Within r2SCAN+rVV10, wurtzite Al0.75Sc0.25N with Zr on 6.25% of the cation sites and compensating vacancies on 2.08% of the cation sites ((0001) film at +2% biaxial strain, one quasi-random Al32Sc12Zr3N48 cell, lowest unconstrained path found for polarization reversal in 48 formula units) is found to have a transition-state volume per cation of 22.98 Å³, an axial ratio c/a at the transition state of 1.423 and a calculated energy gap (at the transition state) of 2.58 eV.
Within RPBE//r2SCAN+rVV10, the reaction Mg(acnac)* + F* → Mg vacancy + MgF(acnac)(g) (acnac = 4-iminopent-2-en-2-olate) at a top Mg atom (originally bonded to 5 F) on MgF2(110) slab (1.58 nm² slab cell) (remark: not checked against measurements) is found to have a desorption energy of the volatile etch product of 3.26 eV.
the elementary step Cu(CH3N(CH3)CH2C(CH3)O)* -> Cu* + CH3N(CH3)CH2C(CH3)O* over Al/Cu-terminated η2-CuAl(001), axis setting b < c < a was studied in rev-vdW-DF2 (remark: the saddle has no imaginary mode on a rigid slab), where its stretched Cu-N bond length in the TS geometry (bond breaking) equals 2.66 Å, its net QTAIM charge on the adsorbate in the transition state equals -2.06 e and its ZPE difference between transition state and initial state equals -0.04 eV.
Within r2SCAN+rVV10, cubic rocksalt (B1) Zn0.67Mg0.33O with 4.17% strontium substitution on the cation sublattice (stress-free, Zn30Mg16Sr2O48 SQS supercell, one configuration) (remark: not checked against measurements) is found to have a lattice parameter a of 4.280 Å.
Within r2SCAN+rVV10, the reaction P=O + HCl → P(Cl)-OH of one molecule with one P=O bond in phosphosilicate glass with one P to eight Si (modelled as Si32P4O74) (at one 1.45 Å bond picked as typical, with the attacked P bonded to O at 1.45, O at 1.55, O at 1.55 and O at 1.59 Å, and the double bond's O to 1 P) (remark: this method missed its lab check on reaction energies; the glass is a bond-switching model) is found to have an energy change on reaction, starting from the free gas and the gas-free glass (negative when favoured) of 0.91 eV.
The reaction Y* + F* + Al(CH3)3(g) → Y(CH3)* + AlF(CH3)2(g) at the added Y atom (originally bonded to 6 F) on YF3(010) with one added YF3 unit (1.66 nm² cell) was studied in HSE06-D3(BJ)//r2SCAN+rVV10 (remark: not checked against measurements), where its reaction energy of the ligand's uptake equals 0.62 eV.
Within RPBE on r2SCAN geometries, amorphous Ru80P20 with one Ru atom replaced by In (site average) (remark: not checked against measurements; a learned potential made the glass) is found to have a substitutional formation energy referenced to bulk In and bulk Ru of 0.44 eV.
polar orthorhombic (Pca21) HfO2 with Ti on 12.5% of the cation sites ((111) film at 0% biaxial strain, one quasi-random Hf28Ti4O64 cell, uniform polarization reversal through the tetragonal structure) was studied in r²SCAN (remark: not checked against measurements; the tetragonal structure is distorted), where its energy barrier for polarization reversal equals 54.8 meV per formula unit, its energy difference between the reversed and initial states at fixed dopant positions equals 3.3 meV per formula unit and its ferroelectric polarization Ps along c, half of the total reversal 2P_s equals 50.9 μC/cm2.
The band of the Hf-Cl stretch of Cl bonded to Hf (one mode per cell) at the reacting site after the step O-H* + HfCl4 → O-HfCl3* + HCl on amorphous Al2O3 surface carrying 7.2 × 10¹⁴ OH/cm² (1.1 nm² per periodic cell) was studied in r2SCAN+rVV10 (remark: one small patch, and a learned potential made the glass; other bonds also changed, which the equation doesn't show; the product may have lower forms), where its bond length averaged over the stretching bonds equals 2.361 Å and its bond-parallel Cartesian force constant k∥ between the two bonded atoms equals 12.1 eV/Å².
Within r2SCAN+rVV10, the reaction SiHCl2* → SiCl2* + H* (decomposition of an adsorbed fragment; the group's H moves to a surface Ge atom that is two bonds from its site) at the two atoms of one dimer (Ge-SiHCl2 and Ge-H) on otherwise adsorbate-free Si(001)-(2×1) capped by one monolayer of Ge (in-plane supercell area 2.36 nm²) (remark: a bare dimer is flat rather than buckled in some state; its electronic state is in doubt; the reference surface relaxed to a lower form) is found to have a R(H-Ge) in the transition-state geometry, new bond of 1.66 Å, a R(Si-H) in the transition-state geometry, bond broken of 2.08 Å and a lower bound on the TS imaginary frequency of 672 cm-1.
Within ωB97M-V/SMD//B3LYP-D4, the second intermediate in the aqueous cleavage of the Ge-Ge bond of Ge(GeH3)(OH)2-GeH3 (a cluster model of germanium) by OH⁻ (1 further explicit water, etchant at 1 mol/L, associative path; at this point: with the bond broken and a new group on the center) is found to have an intrinsic atomic orbital (IAO) charge on the Ge center of 1.36 e and an IAO charge on the leaving Ge of -0.38 e.
Pb on Sc's site in cubic Sc2O3 (space group Ia-3) (on the 8a site with 6 O neighbours at a mean 2.12 Å) was studied in r2SCAN with HSE06 band edges (remark: spin-orbit coupling matters here, and is left out; the host's gap may be too narrow; this method missed its lab check), where its (+/−) level relative to the valence band maximum equals 2.85 eV and its (+/−) level's depth below the conduction band minimum equals 2.84 eV.